vdW-DF2 predicts that H$_2$S adsorbate on the clean (111) surface of iridium (non-dissociative adsorption, θ = 0.98 nm⁻²) (remark: at best metastable, as a reacted form is lower in r2SCAN+rVV10) has a shortest bond from adsorbate S to surface Ir of 2.43 Å. r2SCAN+rVV10 predicts that (La, Mo):HfO$_2$, antipolar orthorhombic Pbca, La/(all cations) = 12.5%, Mo/(all cations) = 6.25% (zero external stress, random alloy modelled by one Hf$_{26}$La$_4$Mo$_2$O$_{64}$ SQS) has a mean Bader charge of La of 2.15 e, a mean Bader charge of Hf of 2.72 e, a mean Bader charge of Mo of 2.83 e and a mean Bader charge of O of -1.33 e. transition-state theory on RPBE gives one adsorbed ruthenium atom at a step with a triangular microfacet (B type) on the (111) surface of nickel (remark: the same calculation in r2SCAN+rVV10 missed its lab check on barriers; the adatom is metastable, as it's lower once it enters or rearranges the surface; the prefactor is assumed, and may be tenfold off; only a scale, as the barrier is under 3 kT) a rate per path of descending the step by exchange (25 °C) of 1.9e+12 s⁻¹, a rate per path of descending the step by exchange (100 °C) of 1.9e+12 s⁻¹, a rate per path of descending the step by exchange (250 °C) of 2e+12 s⁻¹ and a rate per path of descending the step by exchange (400 °C) of 2e+12 s⁻¹. DD-PBE0 on HSE06 geometries gives the Hf-O pair ($\mathrm{Hf_{Si}}$–$\mathrm{O_{i}}$) in low quartz (silica) (charge -1, spin 1/2, about C1 symmetry, nucleus: Si with 5 O at 1.65 to 1.79 Å, 1.79 Å from the atom with the most spin) a net spin on the atom (in its Voronoi cell) of -0.017 electrons. r2SCAN meta-GGA predicts that Li$_2$AgGe in R$\bar{3}$m, rhombohedral has a lattice constant a (hexagonal axes) of 4.444 Å and a lattice constant c (hexagonal axes) of 42.688 Å. LAK on r2SCAN geometries predicts that an O atom (bonded to 1 In and 2 Ga; to 2 In and 2 Ga without the defect; 3.16 Å from the defect) at an O vacancy holding two H (charge 0; as two H on metals; the missing O was bonded to 3 Ga; nearest metals Ga at 1.6 Å, Ga at 2.1 Å, Ga at 2.8 Å, Ga at 2.9 Å and Zn at 3.3 Å) in amorphous InGaZnO$_4$ cooled from the melt at 3 K/ps (remark: such values missed their lab check; a learned potential made the glass; includes a lasting rearrangement of the glass) has a quadrupole coupling C_Q of ¹⁷O of 3.38 MHz. transition-state theory on ωB97M-V//r2SCAN+rVV10 predicts that the reaction O-H* + AlMe3 → O-AlMe2* + CH4 (AlMe3 = trimethylaluminium) on OH-terminated amorphous Al$_2$O$_3$ (7.2 OH nm⁻²) (1.11 nm² periodic slab, gas held at 10 Pa) (remark: not checked against measurements; one patch of a glass that a learned potential made; the slab has a lower form) has a Arrhenius activation energy of desorption of the gaseous product (250 °C) of 0.11 eV and a log10 of the rate constant of desorption of the gaseous product in s⁻¹ (250 °C) of 12.0. r2SCAN+rVV10 predicts that a C atom (in C6H23HfN6Ti; bonded to 3 H and N; one of 6 alike) of the adsorbed product of the step Hf-N-H* + Ti(NMe2)4 → Hf-N-Ti(NMe2)3* + HNMe2 (earlier: HfCl4 binds at N-H and loses Cl as HCl, then NH3 replaces the grafted group's Cl with NH2, releasing HCl (three times)) on β-Si$_3$N$_4$(0001) slab terminated by 6.0 NH$_2$ and 6.0 NH per square nanometer of surface (coverage 0.67 × 10¹⁴ cm⁻²) (remark: the product may have lower forms) has a shortest bond length C-H of 1.09 Å, a longest bond length C-H of 1.11 Å, a bond length C-N of 1.45 Å and a height above the adsorbate-free surface's top heavy atom of 3.3 Å. scalar-relativistic Hartree-Fock predicts that an isolated Al⁰–Rh⁰ atom pair (head-on impact, CM-frame energies, lowest electronic state obtained) (remark: not checked against measurements) has a distance of closest approach (at 1000 eV) of 0.518 Å and a distance of closest approach (at 3000 eV) of 0.3484 Å. DFT-LDA predicts that wurtzite AlN with Hf on 12.5% of the cation sites and compensating vacancies on 4.17% of the cation sites (stress-free, one quasi-random Al40Hf6N48 cell, single domain) (remark: the same calculation in r2SCAN+rVV10 missed its lab check) has a piezoelectric constant d33 of 16.1 pm/V, a piezoelectric constant d31 of -5.4 pm/V, a piezoelectric constant d15 of -2.7 pm/V and a piezoelectric constant d33,f of a clamped film (along c) of 10.93 pm/V. transition-state theory on ωB97M(2)//PBE0-D3(BJ) predicts that the gas-phase reaction Hf(NMe2)4 + H2O → Hf(NMe2)3(OH) + HNMe2 (remark: not checked against measurements; the reactants first form a complex; the barrier from the reactants' complex may be much higher) has a log10 of the rate per molecule in s⁻¹ under 100 Pa of the co-reactant (200 °C) of 4.3, a log10 of the rate per molecule in s⁻¹ under 100 Pa of the co-reactant (300 °C) of 3.9 and a log10 of the rate per molecule in s⁻¹ under 100 Pa of the co-reactant (400 °C) of 3.7. r2SCAN ΔSCF on HSE06 geometries gives an O atom (bonded to 2 Si at 1.59 to 1.63 Å with an angle of 158°; 2.9 Å from the defect's centre; 1.8 Å into the amorphous SiO2 from the interface) at an O vacancy with added Cl (charge +1; 0.6 Å into the amorphous InGaZnO4 from the interface) in a stack of amorphous InGaZnO$_4$ with an amorphous SiO$_2$ overlayer (remark: atoms' shifts narrowly missed their lab check; one small model of the interface; includes a wider rearrangement of the stack; includes this model's interface dipole) a core-level O 1s binding-energy shift (relative to the mean line inside the amorphous InGaZnO4 without the defect) of 1.93 eV. scalar-relativistic CCSD(T) predicts that an isolated Co⁰–Sr⁰ atom pair (head-on impact, CM-frame energies, lowest electronic state obtained) (remark: not checked against measurements) has a distance of closest approach (at 10 eV) of 1.467 Å, a distance of closest approach (at 30 eV) of 1.250 Å, a distance of closest approach (at 100 eV) of 1.006 Å, a distance of closest approach (at 300 eV) of 0.800 Å, a distance of closest approach (at 1000 eV) of 0.588 Å and a distance of closest approach (at 3000 eV) of 0.4077 Å. DD-RSH-CAM gives Nb on Bi's site in Aurivillius-phase SrBi2Ta2O9 in Cmc21 a distance from the Nb atom to its nearest neighbour, O (charge +2) of 1.77 Å, a displacement of the Nb atom from the lattice site (charge +2) of 0.48 Å, a distance from the Nb atom to its nearest neighbour, O (charge +1) of 1.89 Å and a displacement of the Nb atom from the lattice site (charge +1) of 0.28 Å. LAK on r2SCAN geometries gives an O atom (bonded to 2 In and 1 Ga; 2.46 Å from the defect) at an O vacancy holding two H (charge 0; as two H on metals; the missing O was bonded to 3 In and 1 Ga; nearest metals Ga at 1.9 Å, In at 2.2 Å, In at 2.3 Å, In at 2.5 Å and In at 3.4 Å) in amorphous indium gallium oxide with an atomic In:Ga ratio of 2:1 (remark: such values missed their lab check; a learned potential made the glass) a quadrupole coupling C_Q of ¹⁷O of 3.47 MHz. binary-encounter-Bethe (BEB) theory on Hartree-Fock orbitals with an ωB97M-V threshold predicts that gaseous TiCl3(SMe) (name: trichloro(methanethiolato)titanium) (remark: not checked against measurements; Hartree-Fock's electronic state may differ from DFT's) has a total electron-impact ionization cross section at 10 eV of 0.0444 Å², a total electron-impact ionization cross section at 12 eV of 0.395 Å², a total electron-impact ionization cross section at 15 eV of 1.98 Å², a total electron-impact ionization cross section at 20 eV of 6.37 Å², a total electron-impact ionization cross section at 30 eV of 12.2 Å² and a total electron-impact ionization cross section at 50 eV of 16.9 Å².